Simulation summary

According to transition-state theory on r2SCAN+rVV10 (no better than guessing on published processes), the initial uptake of MoO2Cl2 with no inhibitor on bare Mo(110) versus GaN(0001), with OH on three in four of the top Ga atoms and H2O on the rest (precursor at 10 Pa) (remark: this method missed its lab check on sticking probabilities; first steps on ideal surfaces, not a film's selectivity; the limits are for a further step that takes 1 s or no time; the slab has a lower form; this approach missed its lab check on selectivity; uptake on GaN may be too low; uptake on Mo(110) may be too high) has a lower limit of log10 r_uptake(Mo(110)) − log10 r_uptake(GaN) at 250 °C of 0.2, a lower limit of log10 r_uptake(Mo(110)) − log10 r_uptake(GaN) at 400 °C of 1.3, a lower limit of log10 r_uptake(Mo(110)) − log10 r_uptake(GaN) at 550 °C of 2.3, an upper limit of log10 of the uptake rate on Mo(110) over that on GaN at 250 °C of 1.3, an upper limit of log10 of the uptake rate on Mo(110) over that on GaN at 400 °C of 2.5 and an upper limit of log10 of the uptake rate on Mo(110) over that on GaN at 550 °C of 3.3.